DFT results

When the Au(111)/Pca2_1-HfO2(111)/Au(111) junction in short circuit (6 cation planes, fcc Au clamped to the film's in-plane lattice parameter, abrupt single-domain supercell, polarization measured against cubic fluorite, planes numbered from the interface facing the tail of P) is calculated with r2SCAN+rVV10 (remark: not checked against measurements; the electrode is strained by up to 7.7%; an electrode reconstructed), the out-of-plane polar cation-anion offset in cation plane 1 is 0.13 Å, the out-of-plane polar cation-anion offset in cation plane 2 is 0.14 Å, the out-of-plane polar cation-anion offset in cation plane 3 is 0.15 Å, the out-of-plane polar cation-anion offset in cation plane 4 is 0.15 Å, the out-of-plane polar cation-anion offset in cation plane 5 is 0.15 Å and the out-of-plane polar cation-anion offset in cation plane 6 is 0.17 Å.
When a shorted capacitor of wurtzite Zn0.67Mg0.33O (0001) between Cu(111) electrodes (8 cation planes thick, ordered alloy with zigzag chains of the rarer cation, fcc Cu strained to fit the film, abrupt single-domain model, planes counted from the interface that the polarization points away from) is calculated with r2SCAN+rVV10 (remark: not checked against measurements), the out-of-plane polar cation-anion offset in cation plane 1 is 0.60 Å, the out-of-plane polar cation-anion offset in cation plane 2 is 0.61 Å, the out-of-plane polar cation-anion offset in cation plane 3 is 0.62 Å, the out-of-plane polar cation-anion offset in cation plane 4 is 0.62 Å, the out-of-plane polar cation-anion offset in cation plane 5 is 0.62 Å and the out-of-plane polar cation-anion offset in cation plane 6 is 0.61 Å.